trigonal GST147 (under uniaxial strain of +1% in the [0001] direction, other dimensions fixed) was studied in HSE06@PBE (remark: doubtful: the step to a band edge, which was taken from another method's bands, may not hold here), where its theoretical minimum direct band gap equals 0.338 eV.